Calculated properties

TM gives CuNb2Sb3 [P-4m2, #115] ([001] axis strained uniaxially by -1.5%) a DOS within ~0.2 eV of E_F of 0.553 states/eV per atom, an energy relative to the unstrained structure of 2.650 meV per atom and a longitudinal stress in uniaxial tension (+) or compression (−) of -3.036 GPa.

SevenNet-l3i5 (machine-learned potential) gives Cr2Rh [Fd-3m, #227] a V/N of 12.8 Å3/atom.